DFT (r2SCAN) run on KIn(CO3)2 (space group R-3) finished: ΔEf = -1.7 eV atom⁻¹
r2SCAN+U run on Na1 Np1 O3 (space group Cc, No. 9) finished: ΔEf = -2.9 eV atom⁻¹
DFT (r2SCAN) run on Ag2 Al1 Mg1 (space group P4/mmm, No. 123) finished: ΔEf = -0.1 eV atom⁻¹
DFT (r2SCAN) run on Ag1 Pd3 (space group Imm2, No. 44) finished: ΔEf = 0.0 eV atom⁻¹
DFT (r2SCAN) run on Mg1 Nb1 Pd2 (space group P4/mmm, No. 123) finished: ΔEf = -0.5 eV atom⁻¹
r2SCAN+rVV10 run on Ba2HI2F (space group P-4m2) finished: ΔEf = -2.4 eV atom⁻¹
DFT (r2SCAN) run on In1 La1 Mg1 Sr1 (space group P4mm, No. 99) finished: ΔEf = -0.3 eV atom⁻¹
DFT (r2SCAN) run on Cd6 F12 Na1 (space group R-3, No. 148) finished: ΔEf = -2.4 eV atom⁻¹
DFT (r2SCAN) run on Sr5Ag2Ga (space group I4/mcm) finished: ΔEf = -0.3 eV atom⁻¹
DFT (r2SCAN) run on Li7 Np1 O6 (space group R3, No. 146) finished: ΔEf = -2.4 eV atom⁻¹
DFT (r2SCAN) run on Co1 Pd2 (space group I4/mmm, No. 139) finished: ΔEf = 0.0 eV atom⁻¹
DFT (r2SCAN) run on Ba3TeO6 (space group P21/c) finished: ΔEf = -2.5 eV atom⁻¹
DFT (r2SCAN) run on Sr3Al2Ge4 (space group C2/m) finished: ΔEf = -0.6 eV atom⁻¹
DFT (r2SCAN) run on Ce1 H1 P1 Tc1 (space group P4/nmm, No. 129) finished: ΔEf = -0.9 eV atom⁻¹
DFT (r2SCAN) run on Sc2HfFe (space group Cmcm) finished: ΔEf = 0.0 eV atom⁻¹
DFT (r2SCAN) run on Ce2 Cl2 O11 Te4 (space group P-1, No. 2) finished: ΔEf = -1.9 eV atom⁻¹